DFT-PBE run on In3P2Sb (space group Imm2), (010) slab, 12.9 Å thick film finished: ionisation energy = 4.60 eV
DFT (LDA) run on Ag2Se (space group Cmcm), (100) surface, 4.5 Å film finished: ionisation energy = 5.71 eV
DFT (LDA) run on GaAlN2 (space group R3m), (11-20) slab, 9.4 Å thick film finished: ionisation energy = 5.91 eV
DFT-PBE run on Sr2TiSnO6 (space group P4/mbm), (100) slab, 5.7 Å thick film finished: ionisation energy = 5.54 eV